First-principles data

With HSE06 hybrid DFT, we obtain for substrate-free 1L 2H-WS2 with one N adatom (remark: the same atoms are lower as another defect; not checked against measurements) a binding energy of the free neutral atom to the sheet (positive if bound) of 0.66 eV.
With HSE06 hybrid DFT, we obtain for a single Mo interstitial in the interior of a freestanding, 4% biaxially tensile-strained 2H-MoS2 monolayer (remark: not checked against measurements) a binding energy of the free neutral atom to the sheet (positive if bound) of 2.48 eV.
Calculations on substrate-free 1L 2H-WSe2 with one P adatom with rev-vdW-DF2 (remark: the same atoms are lower as another defect; not checked against measurements) yield a binding energy of the free neutral atom to the sheet (positive if bound) of 0.52 eV.